Simulation summary

| formula | system | functional | remark | result |
|---|---|---|---|---|
| step HF* → F* + H* on HfSi(210) (Si termination, axes b < c < a) | - | rev-vdW-DF2 | not checked against measurements | reaction energy (each species adsorbed separately) -1.36 eV |
| elementary step CFO* + * → CO* + F* on Ir(100) | - | r²SCAN+rVV10//rev-vdW-DF2 | not checked against measurements | reaction energy (each species adsorbed separately) -0.86 eV |
| the reaction Hf(HN(CH3)2)(N(CH3)2)3N* → Hf(N(CH3)2)3N* + HN(CH3)2* on Hf/N-terminated HfN(100) | - | RPBE//rev-vdW-DF2 | this method puts whole depositions too far uphill | reaction energy (each species adsorbed separately) -0.88 eV |
| AlClF_ads → AlCl_ads + F_ads on aluminum-terminated NiAl(100) | - | rev-vdW-DF2 | this method puts whole depositions too far uphill | reaction energy (each species adsorbed separately) -0.42 eV |
| a-In2O3 | reaction In-O + NH3 → In-NH2 + H-O of one molecule with one In-O bond, mean over 3 typical bonds | PBE0-D3(BJ) on r²SCAN+rVV10 geometries | the same calculation in r2SCAN+rVV10 missed its lab check on reaction energies; a learned potential made the glass; the search is unsure in glasses with a metal; at some sites the attacked bond doesn't fully break; at some sites it includes a lasting rearrangement of the glass | reaction energy (from the free gas and the empty glass, negative if favourable) 1.41 eV |
| dissociation of adsorbed SiHI3 into adsorbed SiHI2 and I on the Co/Si-terminated CoSi2(110) surface | - | r²SCAN+rVV10//rev-vdW-DF2 | not checked against measurements | reaction energy (each species adsorbed separately) -1.57 eV |
| reaction N2H4* → 2 NH2* on Ru(10-15) precovered with 1.8 PhEt per nm² | 1.69 nm² cell, PhEt: ethylbenzene | r²SCAN+rVV10//rev-vdW-DF2 | not checked against measurements | reaction energy (each species adsorbed separately) -2.79 eV |
| amorphous SiO2 with 4.1 OH per nm² | reaction O-H* + O-BF2* → (O)2BF* + HF (later ligand exchange; following O-H* + BF3 → O-BF2* + HF; the grafted B is bonded to one O and one OH of the surface), 1.45 nm² cell | HSE06-D3(BJ)//r²SCAN+rVV10 with a CCSD(T) cluster correction | not checked against measurements; one patch of a glass that a learned potential made | reaction energy (to the separated products) 0.76 eV; reaction energy (to the adsorbed products, before desorption) 0.49 eV; desorption energy of the gaseous product 0.26 eV |
| formation of Al(CH3CH(CH2)CH3)3* and Cl* from Al(CH3CH(CH2)CH3)3Cl* on the Ni2Al3(10-11) slab terminated by Al atoms | - | RPBE//rev-vdW-DF2 | this method puts whole depositions too far uphill | reaction energy (each species adsorbed separately) 0.07 eV |
| SiH2CH2CHCH2* → SiHCH2CHCH2* + H* on the Ni/Si-terminated NiSi(010) surface (lattice parameters b < a < c) | - | optB88-vdW//rev-vdW-DF2 | not checked against measurements | reaction energy (each species adsorbed separately) -0.22 eV |
| the reaction NiCl2* + Si* → NiCl* + SiCl* on Si-terminated NiSi2(111) precovered with 15.6 Si per nm² | 1.15 nm² cell | r²SCAN+rVV10//rev-vdW-DF2 | this method puts whole depositions too far uphill; an adsorbed state may be short-lived; it may split as it lands; the surface itself rearranges | reaction energy (each species adsorbed separately) -0.61 eV |
| dissociation of CH3CH2CH2CH* into CH3CH2CH2C* and H* on Si-terminated hexagonal MoSi2(10-11) | - | r²SCAN+rVV10//rev-vdW-DF2 | not checked against measurements | reaction energy (each species adsorbed separately) 0.22 eV |
| bond scission step SiH3N(C(CH3)(NCH(CH3)2))(CH(CH3)2)(a) → SiH2N(C(CH3)(NCH(CH3)2))(CH(CH3)2)(a) + H(a) on the Cu(111) facet | - | optB88-vdW//rev-vdW-DF2 | not checked against measurements; a lower, chelated state may have been missed | reaction energy (each species adsorbed separately) -0.59 eV |
| pristine amorphous HfO2 surface | etch step *HfBr + HBr(g) → *HfBr-Br + H (on 1 O) (HBr splitting its H-Br bond; once the site has reacted with 1 HBr), 1.19 nm² cell | HSE06-D3(BJ)//r²SCAN+rVV10 | not checked against measurements; one patch of a glass that a learned potential made; the product is barely a minimum | reaction energy (from the separated reactants to the product) -0.03 eV |
| Ge(110) surface with all other surface sites capped by H | reaction AsH2* + H* → AsH* + H2(g) (elimination from an adsorbed fragment; the group's H leaves with the other site's H) at two bonded surface atoms (Ge-AsH2 and Ge-H), 1.36 nm² cell | r²SCAN+rVV10 | not checked against measurements | reaction energy (to the separated products, at the best site found) 1.28 eV |
| the reaction CH3CH* → CH2CH* + H* on Al/Cu-terminated η2-CuAl(001) (axes b < c < a) | - | optB88-vdW//rev-vdW-DF2 | not checked against measurements | reaction energy (each species adsorbed separately) 0.33 eV |
| reaction Ru(dmbd)* → Ru(CH3C(CH)C(CH2)CH3)* + H* on Al/Ru-terminated RuAl(110) | dmbd: 2,3-dimethylbutadiene | r²SCAN+rVV10//rev-vdW-DF2 | this method puts whole depositions too far uphill; the slab's lower magnetic state isn't used | reaction energy (each species adsorbed separately) -0.31 eV |
| dissociation of adsorbed H2 into 2 H adatoms on Mo(321) with (CH3)3CN preadsorbed at 3.0 nm⁻² | 1.67 nm² cell | RPBE//rev-vdW-DF2 | not checked against measurements; the layer rearranges into a higher form than its reference, and a lower one may exist; an adsorbed state may be short-lived; it may split as it lands; the layer has a lower arrangement that the search missed; the search may have missed a lower arrangement of the layer | reaction energy (each species adsorbed separately) -1.82 eV |
| Al(CH3O)I2* → AlI2* + CH3O* step on Al-terminated D0₂₃ ZrAl3(110) | - | rev-vdW-DF2 | this method puts whole depositions too far uphill | reaction energy (each species adsorbed separately) 0.25 eV |
| *Rh(CH2CHCHCH) → *Rh + *CH2CHCHCH on Rh(100) | - | RPBE//rev-vdW-DF2 | this method puts whole depositions too far uphill | reaction energy (each species adsorbed separately) -0.01 eV |
| a-ZnSnO3 | reaction Sn-O + HF → Sn-F + H-O of one molecule with one Sn-O bond, at one 2.08 Å bond picked as typical, with the attacked Sn bonded to 6 O, and the leaving O to 2 Zn and 2 Sn at angles of 100°, 102° and 129° to the bond | r²SCAN+rVV10 | this method missed its lab check on reaction energies; a learned potential made the glass; other bonds change too; the search is unsure in glasses with a metal; the molecule falls apart with no barrier; the attacked bond doesn't fully break; includes a lasting rearrangement of the glass | reaction energy (from the free gas and the empty glass, negative if favourable) -0.35 eV |
| a-SrTiO3 | reaction Ti-O + HF → Ti-F + H-O of one molecule with one Ti-O bond, at one 1.8 Å bond picked for a low transition state, with the attacked Ti bonded to 5 O, and the leaving O to 1 Ti and 3 Sr at angles of 100°, 100° and 106° to the bond | rev-vdW-DF2 on r²SCAN+rVV10 geometries | the same calculation in r2SCAN+rVV10 missed its lab check on reaction energies; a learned potential made the glass; other bonds change too; the search is unsure in glasses with a metal; the molecule falls apart with no barrier; the attacked bond doesn't fully break | reaction energy (from the free gas and the empty glass, negative if favourable) -1.43 eV |
| Si0.5Ge0.5(100)-(2×1), with one F on each dimer atom | etch step F(g) → F (on its neighbour Ge), with none of the surface's bonds parted, though Ge-Ge is stretched to 3.0 Å (the first reaction of F• near the Si-Ge back bond of (*Ge)2(*GeF)SiF), near the site: one Ge atom starts bonded to Si at 2.38, Ge at 2.44, Ge at 2.45, Ge at 2.45 Å, 1.22 nm² cell | rev-vdW-DF2//r²SCAN+rVV10 | not checked against measurements; its electronic state is in doubt; one random arrangement of the alloy | reaction energy (from the separated reactants to the product) -3.24 eV |
| a-La2Si2O7 | reaction La-O + NH3 → La-NH2 + H-O of one molecule with one La-O bond, lowest found in a search over such bonds | r²SCAN on r²SCAN+rVV10 geometries | the same calculation in r2SCAN+rVV10 missed its lab check on reaction energies; a learned potential made the glass; the search is unsure in glasses with a metal; the attacked bond doesn't fully break | reaction energy (from the free gas and the empty glass, negative if favourable) -0.15 eV |
| bare Co(0001) | reaction OMe* → H2C=O* + H* (ligand's decomposition on a metal; following MeOH → OMe* + H), 0.84 nm² cell | RPBE//r²SCAN+rVV10 | not checked against measurements | reaction energy 0.71 eV; reaction energy (to the product, at the best site found) 0.64 eV |
| pristine InP(110) surface | etch step *PH2 + *PH → *P + PH3(g) (PH3 forming from PH2 and a neighbouring PH; once the site has reacted with 3 HCl), 1.47 nm² cell | rev-vdW-DF2//r²SCAN+rVV10 | not checked against measurements; other bonds change too; the initial surface may have a lower form; the reference surface relaxed to a lower form | reaction energy (to the separated products, at the best site found) 0.88 eV |
| fluorinated α-Al2O3(0001) with 15.3 F/nm² | ligand transfer F* + TaCl5 → Cl* + TaFCl4, which hands Cl to a top Al atom (originally bonded to 3 O and 3 F), 1.37 nm² cell | rev-vdW-DF2//r²SCAN+rVV10 | not checked against measurements; a surface atom is also pulled from its site | reaction energy (from the separated reactants to the adsorbed products, before desorption) 1.65 eV |
| surface step H2* → 2 H* over Al-terminated Al3Ti(110) carrying 17.1 Al per nm² | 1.4 nm² cell | r²SCAN+rVV10//rev-vdW-DF2 | not checked against measurements | reaction energy (each species adsorbed separately) -0.02 eV |
| otherwise clean Si(001)-2×1 | reaction Ge2H5* → GeH2* + GeH3* (decomposition of an adsorbed fragment; the group's GeH3 moves to a surface Si atom that is bonded to its site, and its Ge atom bonds to a surface Si atom that is bonded to its site) at neighbouring atoms of two dimers in one row (Si-Ge2H5 and Si-H), 2.36 nm² cell | r²SCAN+rVV10 | not checked against measurements; the reference surface relaxed to a lower form | reaction energy (to the product, at the best site found) -0.85 eV |
| a-LaAlO3 | reaction Al-O + H2 → Al-H + H-O of one molecule with one Al-O bond, at one 1.78 Å bond picked as typical, with the attacked Al bonded to 4 O, and the leaving O to 2 Al and 1 La at angles of 114° and 122° to the bond | PBE0-D3(BJ) on r²SCAN+rVV10 geometries | the same calculation in r2SCAN+rVV10 missed its lab check on reaction energies; a learned potential made the glass; other bonds change too; the search is unsure in glasses with a metal | reaction energy (from the free gas and the empty glass, negative if favourable) 1.44 eV |
| reaction C2H2* → 2 CH* on Sc/Si-terminated ScSi(010) (axes c < a < b) | - | r²SCAN+rVV10//rev-vdW-DF2 | not checked against measurements | reaction energy (each species adsorbed separately) 0.15 eV |
| elementary step SiH2Cl2* → SiHCl2* + H* on CoSi(100) (Co/Si termination, Cl precoverage 8.5 nm⁻²) | 1.17 nm² cell | RPBE//rev-vdW-DF2 | not checked against measurements; the surface itself rearranges; it may split as it lands | reaction energy (each species adsorbed separately) 1.93 eV |